rev-vdW-DF2 predicts that the reaction CoH(PF3)4* + H* → Co(PF3)4* + H2* on Si-terminated CoSi2(111) precovered with 8.1 H per nm² (1.49 nm² cell) (remark: the layer has a lower arrangement that the search missed; further bonds break past the saddle) has a Co-H distance in the transition state (breaking bond) of 2.52 Å, a H-H distance in the transition state (forming bond) of 0.78 Å, a magnitude of the transition state's imaginary frequency (rigid slab) of 14 cm-1, a net Bader charge on the adsorbate in the transition state of -0.68 e and a zero-point correction to the forward barrier of -0.06 eV.